DFT-PBEsol predicts that tetragonal (P42/nmc) Hf0.5Zr0.5O2:Zn with Zn at a cation-site fraction of 3.12% and compensating V_O at an O-site fraction of 1.56% (εxx = εyy = 0% referred to the polar phase's (111) plane, this phase's own lowest-energy orientation, one SQS realization, Zr16Hf15ZnO63) (remark: the same calculation in r2SCAN+rVV10 missed its lab check) has a ΔE relative to the polar Pca2_1 film of 32.0 meV per formula unit.
r²SCAN ΔSCF on r²SCAN+rVV10 geometries predicts that a Ta atom (in C8H24N4Ta; bonded to 4 N, and to 2 O of the surface) of the adsorbed product of the step Ta(NMe2)5 → Ta(NMe2)4* + NMe2* on bare monoclinic HfO2(-111) (coverage 0.76 per nm²) (remark: its lab check passed, but had no case like this; its calibration, in a metal, may not carry over; the product may have lower forms; less sure, as electrons probably drifted into a level that the hole pulls down; less sure for a transition metal in a compound) has a Ta 4f7/2 BE (vs. E_vac of the adsorbate-free surface, one-point calibration to experiment) of 30.78 eV.
PBE0-D3(BJ)/SMD//B3LYP-D4 gives the aqueous cleavage of the Si-O bond of Si(OSi(OH)3)F2-OSi(OH)3 (a cluster model of SiO2) by acid hydrolysis with H3O⁺ (with 3 extra explicit water molecules and 1 M etchant, via an associative route) (remark: this method missed its lab check; probably too high, as the hydronium must stay beside the bond) an overall free-energy barrier ΔG‡ (25 °C, largest climb from the reactants or any earlier minimum) of 78.7 kJ/mol and a log10 of the Eyring rate constant per bond (s⁻¹) at 25 °C and 1 M etchant of -1.0.
r²SCAN+rVV10 gives a single Mo atom adsorbed on a pseudomorphic Cu bilayer on Rh(111) (remark: not checked against measurements; the adatom is metastable, as it's lower once it enters or rearranges the surface; the program warned about an electronic state; functionals disagree on its spin; the slab's magnetism may be an artefact; the added element's arrangement is assumed) a lowest-barrier direction's hop activation energy of 0.015 eV.
PBEsol ΔSCF on r²SCAN+rVV10 geometries gives a Sb atom (in C6H18ClSb2Si2; bonded to 2 Si and Sb) of the adsorbed product of the step O-SbCl2* + Sb(SiMe3)3 → O-SbCl(Sb(SiMe3)2)* + SiMe3Cl (earlier: SbCl3 binds at O-H and loses Cl as HCl) on low-cristobalite SiO2 (101) facet terminated by single silanols at 4.9/nm² (0.61 nm⁻² coverage) (remark: not checked against measurements; the product may have lower forms; less sure, as electrons probably drifted into a level that the hole pulls down) a core-level Sb 3d5/2 binding-energy shift (relative to Sb bonded to 3 Si in gaseous Sb(SiMe3)3) of 0.28 eV.
RPBE//rev-vdW-DF2 predicts that F loss from NbF5* to give NbF4* and F* on the Si-terminated (10-12) facet of NbSi2 already carrying 7.8 Cl adatoms per nm² (surface cell area 1.53 nm²) (remark: the layer has a lower arrangement that the search missed; the surface itself rearranges; counts from the reactant's rearranged layer; it binds differently on the clean surface) has a transition-state destabilization relative to the clean surface, both energies referenced to the gas (positive = less stable) of 0.63 eV.
PBEsol on r²SCAN+rVV10 geometries gives rutile TiO2 with 1 Sc_Ti and 1 Li_i per 16-f.u. cell (most stable ordering identified (P1), optimized at zero stress, undistorted rutile axes labeled so that a ≤ b) (remark: not checked against measurements; the rutile cell can't hold a distortion that may lower it) an average Born effective charge of Ti along the a axis of 5.88 e, an average Ti Born charge Z* parallel to b of 6.01 e, a ⟨Z*cc⟩ of Ti of 7.32 e, an average Born effective charge of Sc along the a axis of 4.50 e, an average Sc Born charge Z* parallel to b of 4.50 e and a ⟨Z*cc⟩ of Sc of 5.09 e.
DFT (r2SCAN) gives interstitial O in amorphous In-Ga-Zn-O with an In:Ga:Zn atomic ratio of 2:1:2 (relative to (1/2)O2 with EF at the CB minimum, site whose relaxed q = 0 state is a peroxy group, bonds in Å: first O to Zn 1.95 and In 2.14, second O to In 2.17 and 2.34) (remark: a learned potential made the glass; not checked against measurements, and a related check on crystals missed; a single hole may be bound too weakly; one site in one model) a formation energy in charge state -1 of 0.47 eV.